Q: What does PBE+D3 give for a sheet of In4Ga2Se5S (+0.75% biaxial strain in its plane)?
A: The CBM effective mass is 0.19 m_e.

Q: What does PBE+D3(BJ) give for InB5N6 in P-62m?
A: The CBM effective mass is 1.00 m_e.

Q: What does DFT-PBEsol give for SnSiO4 in F-43m?
A: The CBM effective mass is 0.48 m_e.

Q: What does AM05 give for TiSiC2 in P3m1?
A: The CBM effective mass is 0.89 m_e.